First-principles data

In experiments on unstrained Se (trigonal selenium, P3121), the highest zone-centre phonon is 237 cm⁻¹ (single crystal, A1, Raman). At the revPBE+D3(BJ) level, Se in P3121 (+2.4% biaxial strain in the (0001) plane) (remark: without LO-TO splitting) shows a highest zone-center phonon frequency of 208 cm⁻¹.
According to vdW-DF-cx, IrAgCuIn in Pmmm (remark: without LO-TO splitting) has a highest zone-center phonon frequency of 215 cm⁻¹.
At the SevenNet-0+D3(BJ) (machine-learned potential) level, ScBiGa2O6 in R3 (remark: without LO-TO splitting) shows a highest zone-center phonon frequency of 648 cm⁻¹.
According to DFT (PBE), CaCl2 in Fm-3m (on the lattice of SrCl2) (remark: without LO-TO splitting) has a highest zone-center phonon frequency of 149 cm⁻¹.
At the DFT (PBEsol) level, Al2InGaO6 in P-6m2 (remark: without LO-TO splitting) shows a highest zone-center phonon frequency of 867 cm⁻¹.
At the WC level, MgSnN2 in P3m1 (-1% biaxial strain in the (0001) plane) (remark: without LO-TO splitting) shows a highest zone-center phonon frequency of 652 cm⁻¹.
At the Stillinger-Weber (force field) level, HgZnSSe in R3m (-3.6% uniaxial strain along [0001], other dimensions held) (remark: without LO-TO splitting) shows a highest zone-center phonon frequency of 438 cm⁻¹.
Experiment gives unstrained GeTe (rhombohedral, R3m) a highest zone-centre phonon of 122 cm⁻¹ (A1 mode, Raman). At the DFT (PBE) level, alpha-GeTe (-1.5% biaxial strain in the (11-20) plane) (remark: without LO-TO splitting) shows a highest zone-center phonon frequency of 133 cm⁻¹.
According to DFT (PBEsol), NaScZn4As4 in P2/m (remark: without LO-TO splitting) has a highest zone-center phonon frequency of 232 cm⁻¹.
According to PET-OMAD-S (machine-learned potential), TaNbO5 in Pm (-1.2% biaxial strain in the (001) plane) (remark: without LO-TO splitting) has a highest zone-center phonon frequency of 813 cm⁻¹.
According to SevenNet-0 (machine-learned potential), Mg6CdSn in P4/mmm (remark: without LO-TO splitting) has a highest zone-center phonon frequency of 204 cm⁻¹.
At the DFT (PBE) level, a sheet of TiSe2 (remark: without LO-TO splitting) shows a highest zone-center phonon frequency of 295 cm⁻¹.